Calculated properties

[r2SCAN] [1-100] symmetric tilt grain boundary with (22-45) boundary plane in hcp Ru: distance from the center of the largest interstitial hole to the nearest nucleus = 2.26 Å
[r2SCAN] Σ51 (551)[1-10] symmetric tilt grain boundary in bcc Mo: distance from the center of the largest interstitial hole to the nearest nucleus = 2.09 Å